Calculated properties

Within DFT (r2SCAN), hexagonal C4V3W in No. 187 is found to have a formation enthalpy of -0.18 eV per atom.